Compound	Space group	Case	Functional	Remark	Result
rutile GeO2	P42/mnm	interstitial Mg, with the pure elements as reservoirs	rev-vdW-DF2 with HSE06 band edges	a lower state may be missing; not checked against measurements	formation energy with Fermi level in mid gap -1.44 eV; most stable charge with Fermi level in mid gap 2 e
amorphous InGaZnO4 (a-InGaZnO4)	-	O atom (bonded to 2 In and 2 Ga; 2.86 Å from the defect) (the lower in shift of 2 such) at an O vacancy holding one H (charge -1; as H on metal; the missing O was bonded to 3 In and 1 Zn; nearest metals Zn at 1.5 Å, Zn at 1.7 Å, Zn at 1.8 Å, Zn at 2.4 Å and Zn at 3.2 Å)	DFT-r2SCAN	not checked against measurements; a learned potential made the glass; metals trap two of the electrons, and in HSE06 such forms are almost never as stable as charge +1; includes a lasting rearrangement of the glass; without the cell's charged background, about 0.2 eV higher per unit of positive charge; with the core hole its sign may differ	initial-state O 1s binding-energy shift (relative to its element's mean in the defect-free film) -0.08 eV; initial-state O 1s binding-energy shift (relative to the same atom without the defect) -0.06 eV
otherwise hydrogen-covered silicon (110) face	-	band of the torsion of SiH bonded to Ge (mixed with the bend of H bonded to two Si; one mode per cell) at the reacting site after the step SiH2Cl* → SiH* + HCl(g) (at two bonded surface atoms (Ge-SiH2Cl and Ge-H)), 1.3 nm² cell	r2SCAN+rVV10	the product may have lower forms	share of the named motion in the band 48 %
dimerized Ge(100) slab (2×1 reconstruction, one terminal H per dimer atom)	-	band of the skeletal bend at N bonded to two C and Hf (mixed with the skeletal bend at Hf bonded to Ge and three N; the 2nd highest in wavenumber of 3 such; one mode per cell) at the reacting site after the step Ge-H* + Hf(NEtMe)4 → Ge-Hf(NEtMe)3* + HNEtMe, 1.3 nm² cell	rev-vdW-DF2	not checked against measurements; the product may have lower forms	infrared intensity (per cell, field normal to the surface) 0.7 km/mol